DFT results

With r2SCAN, we obtain for Sn5Co3Ge in C2/m a shortest Co–Ge bond length of 2.30 Å and a shortest Co–Sn bond length of 2.45 Å.
Calculations on Zr3La4O12 in P-1 with r2SCAN yield a shortest Zr–O bond length of 2.08 Å and a shortest La–O bond length of 2.31 Å.
With r2SCAN+U, we obtain for MnLi4OF5 in C2/m a shortest Li–F bond length of 1.85 Å and a shortest Mn–O bond length of 1.86 Å.
With r2SCAN, we obtain for FrY(BH4)4 in I41/a a shortest B–H bond length of 1.20 Å, a shortest Y–H bond length of 2.30 Å and a shortest Fr–H bond length of 3.19 Å.
With r2SCAN+rVV10, we obtain for C9H12N2O in P21 a shortest H–N bond length of 1.01 Å, a shortest C–H bond length of 1.08 Å, a shortest C–O bond length of 1.25 Å, a shortest C–N bond length of 1.34 Å and a first-neighbor distance r(C–C) of 1.38 Å.
Calculations on Sr3GaN3 in P63/m with r2SCAN yield a shortest Ga–N bond length of 1.91 Å and a shortest Sr–N bond length of 2.55 Å.
Calculations on ZrTiW in Imma with r2SCAN yield a first-neighbor distance r(W–W) of 2.61 Å, a shortest Ti–W bond length of 2.70 Å and a shortest Zr–W bond length of 3.11 Å.
With r2SCAN, we obtain for MgPt2Al in Fm-3m a shortest Mg–Pt bond length of 2.68 Å and a shortest Pt–Al bond length of 2.68 Å.
With r2SCAN, we obtain for Cu2Pd in I4/mmm a first-neighbor distance r(Cu–Cu) of 2.45 Å and a shortest Pd–Cu bond length of 2.59 Å.
Calculations on Co3Fe2Ca2C4 in Fmmm with r2SCAN yield a shortest Fe–C bond length of 1.90 Å, a shortest Co–C bond length of 1.99 Å and a shortest Ca–C bond length of 2.65 Å.
With r2SCAN, we obtain for ErSeO3F in P21/c a shortest Se–O bond length of 1.68 Å and a shortest Er–F bond length of 2.16 Å.
With r2SCAN, we obtain for Sn4ZnCo2 in R-3m a shortest Co–Zn bond length of 2.50 Å and a shortest Co–Sn bond length of 2.62 Å.
With r2SCAN+rVV10, we obtain for ThTe3 in P21/m a first-neighbor distance r(Te–Te) of 2.76 Å and a shortest Th–Te bond length of 3.19 Å.
Calculations on PuRb2Br6 in P21/c with r2SCAN+U yield a shortest Pu–Br bond length of 2.76 Å and a shortest Rb–Br bond length of 3.48 Å.
Calculations on In2HgTl2Cl6 in P-1 with r2SCAN+rVV10 yield a shortest In–Cl bond length of 2.47 Å, a shortest Tl–Cl bond length of 3.09 Å and a shortest Tl–Hg bond length of 3.35 Å.
Calculations on Cu2ZrMg in P63/mmc with r2SCAN yield a first-neighbor distance r(Cu–Cu) of 2.49 Å, a shortest Mg–Cu bond length of 2.64 Å and a shortest Zr–Cu bond length of 2.66 Å.
With r2SCAN, we obtain for CaCu5-type Fe5Gd a first-neighbor distance r(Fe–Fe) of 2.47 Å and a shortest Gd–Fe bond length of 2.98 Å.
Calculations on NpTiI6 in P-31m with r2SCAN+U+rVV10 yield a shortest Ti–I bond length of 2.84 Å and a shortest Np–I bond length of 3.10 Å.
Calculations on Sr4PdAu in C2/c with r2SCAN+rVV10 yield a shortest Sr–Pd bond length of 2.98 Å and a shortest Sr–Au bond length of 3.05 Å.
Calculations on PdCoSb2 in P-3m1 with r2SCAN yield a shortest Co–Sb bond length of 2.58 Å and a shortest Co–Pd bond length of 2.70 Å.
With r2SCAN, we obtain for Ca3Ga3TaSi2O14 in P321 a shortest Si–O bond length of 1.60 Å, a shortest Ga–O bond length of 1.83 Å, a shortest Ta–O bond length of 1.98 Å and a shortest Ca–O bond length of 2.35 Å.
Calculations on Y2RuZn6 in P-3m1 with r2SCAN yield a shortest Ru–Zn bond length of 2.56 Å and a shortest Y–Zn bond length of 3.00 Å.
Calculations on AgCaF3 in Cmmm with r2SCAN yield a shortest Ca–F bond length of 2.24 Å and a shortest Ag–F bond length of 2.27 Å.
Calculations on CH7N3O4S in P21/c with r2SCAN+rVV10 yield a shortest H–N bond length of 1.01 Å, a shortest H–O bond length of 1.01 Å, a shortest C–N bond length of 1.33 Å and a shortest O–S bond length of 1.45 Å.
Calculations on NiFe2B in Pnma with r2SCAN yield a shortest Ni–B bond length of 2.00 Å and a shortest Fe–B bond length of 2.10 Å.
Calculations on Cu4Ag2F9 in C2/c with r2SCAN yield a shortest Cu–F bond length of 1.92 Å and a shortest Ag–F bond length of 2.33 Å.
Calculations on InZnAu6 in Fmmm with r2SCAN yield a shortest Au–Zn bond length of 2.76 Å, a first-neighbor distance r(Au–Au) of 2.81 Å and a shortest Au–In bond length of 2.87 Å.
With r2SCAN, we obtain for Ru3FeV2 in P4/mmm a shortest V–Ru bond length of 2.53 Å and a shortest Fe–Ru bond length of 2.61 Å.
Calculations on MoYB3 in P21/m with r2SCAN yield a first-neighbor distance r(B–B) of 1.78 Å, a shortest Mo–B bond length of 2.29 Å and a shortest Y–B bond length of 2.63 Å.
With r2SCAN, we obtain for Zn15Cu in P-6m2 a shortest Cu–Zn bond length of 2.64 Å and a first-neighbor distance r(Zn–Zn) of 2.65 Å.
With r2SCAN, we obtain for Y4NS3 in Cmmm a shortest Y–N bond length of 2.47 Å and a shortest Y–S bond length of 2.70 Å.
With r2SCAN, we obtain for Ba2Au3In4Sb in P-4m2 a shortest Au–In bond length of 2.73 Å, a shortest In–Sb bond length of 2.92 Å and a shortest Ba–In bond length of 3.68 Å.